Simulation summary

With r2SCAN+SOC, we obtain for Zn2Pd3PtSi4 (space group C2) a formation energy per atom of -0.40 eV atom⁻¹. Calculations on tetragonal ZrTiAg (space group I4mm, #107) ([100] axis strained uniaxially by -2%) with r2SCAN yield a V/N of 19.0 A^3/atom. With r2SCAN+D3(BJ), we obtain for cubic SiF4 (silicon tetrafluoride) (space group I-43m, #217) (under an applied pressure of 6 GPa) a calculated VBM–CBM gap of 9.01 eV. Calculations on Sc3Sb2Se (space group Immm) (-2.4% uniaxial strain along [100]) with PBEsol yield a DOS within ~0.2 eV of EF of 0.368 states/eV per atom, a strain energy of 3.626 meV/atom and a uniaxial stress (tension positive) of -2.162 GPa. Calculations on cubic Be4IrTl (space group F-43m, #216) with MS0 yield a DOS within ~0.2 eV of EF of 0.183 states/eV per atom. With PBEsol, we obtain for rhombohedral PtGe4S2Se3 (space group R3m, #160) (remark: without LO-TO splitting) a highest-frequency Γ mode without LO–TO splitting of 239 cm^-1. With PET-MAD-S 1.6 (machine-learned potential), we obtain for tetragonal In4As2PSb (space group I-4, #82) ((001) biaxial strain, ε = +2%) a strain energy of 4.773 meV/atom and a mean in-plane stress σ∥ (positive = tensile) of 1.308 GPa. With rev-vdW-DF2, we obtain for tetragonal SrGa2S4 (strontium thiogallate) (space group I422, #97) a hole effective mass (harmonic mean over directions) of 0.855 m_e. Calculations on cubic Pt2CuAs (space group Fm-3m, #225) with r2SCAN yield a formation energy per atom of -0.03 eV atom⁻¹. With HSE03, we obtain for hexagonal Zr4GeC2As (space group P-6m2, #187) a V/N of 16.3 A^3/atom. With PBEsol+SOC, we obtain for Co3NiGeSi3 (space group R3) a calculated VBM–CBM gap of 0.00 eV. With r2SCAN, we obtain for rhombohedral InB4NAs4 (space group R3m, #160) ((10-10) biaxial strain, ε = +1.2%) (remark: without LO-TO splitting) a highest-frequency Γ mode without LO–TO splitting of 922 cm^-1.